RPBE//rev-vdW-DF2 run on reaction Ir(cod)(Cp)* → Ir(Cp)* + cod* on Ir(111), cod: 1,5-cyclooctadiene (remark: DFT didn't follow the whole path) finished: saddle-point energy with respect to the gaseous reactant = 2.67 eV
r²SCAN with HSE06 band edges run on ordered Ga0.125Al0.875N in Cm, No. 8, Mo interstitial, an ordered alloy, with the pure elements as reservoirs (remark: a lower state may be missing; an unsure finite-size correction; not checked against measurements) finished: energy of defect formation with the Fermi level at the gap centre = 8.72 eV, thermodynamically stable charge state at EF = E_VBM + Eg/2 = 2 e
r²SCAN+rVV10 run on Ge(100)-(2×1), with one OH and one H on each dimer, and every OH on the same side of the row, band of the Ge-H stretch of GeH bonded to three Ge (4 modes per cell), 1.3 nm² cell finished: average length of the stretching bonds = 1.540 Å, interatomic force constant along the bond axis, from the Cartesian Hessian = 15.2 eV/Å²
B2GP-PLYP-D3(BJ)//ωB97X-D3(BJ) run on gas-phase dissociative electron attachment e⁻ + GaCl2(dmae) → GaCl(dmae)⁻ + Cl, dmae: 2-dimethylaminoethoxo (remark: not checked against measurements) finished: thermochemical onset at 0 K = 2.67 eV
r²SCAN+rVV10 on r²SCAN geometries run on La atom dissolved interstitially in amorphous SiOCN with 11% H content, charge +2, Fermi level at mid-gap, mean over cells' lowest sites (remark: not checked against measurements; the glass is a bond-switching model; charge or spin leaves the guest in some cells) finished: solution energy with respect to elemental bulk La = -0.35 eV, solution energy relative to an isolated La atom = -4.57 eV
r2SCAN meta-GGA run on In-Ga-Zn oxide (amorphous, 4:1:1 metal atomic ratio), O atom (bonded to 3 In and 1 Zn; 3.89 Å from the defect) at interstitial H (charge -1; as H on metal; nearest metals In at 1.8 Å, In at 2.0 Å, In at 2.9 Å, In at 3.0 Å and Ga at 3.0 Å) (remark: such values missed their lab check; a learned potential made the glass; usually not the lowest form at this charge) finished: C_Q (e²qQ/h) of ¹⁷O = 1.86 MHz, electric field gradient asymmetry parameter = 0.37
CCSD(T)//ωB97X-D3(BJ) run on the gas-phase dissociative ionization e⁻ + GeH3(NH2) → GeH2(NH2) + H⁺ + 2 e⁻ (remark: not checked against measurements) finished: thermochemical onset at 0 K = 17.08 eV
HSE06 hybrid DFT run on BN in F-43m, vacancy of B next to interstitial H, in its lowest form at each charge (remark: not checked against measurements) finished: (0/-1) charge transition level above the VBM at -1.5% hydrostatic volume change = 1.889 eV, (0/-1) charge transition level above the VBM at +1.5% hydrostatic volume change = 1.880 eV, charge transition level ε(0/-1) relative to the VBM at +2% biaxial strain in the (001) plane, most favorable defect orientation = 1.632 eV, CTL (0/-1) from the valence band edge at -1% strain, [110] uniaxial loading, most favourable orientation = 1.826 eV, CTL (0/-1) from the valence band edge at +1% strain, [110] uniaxial loading, most favourable orientation = 1.810 eV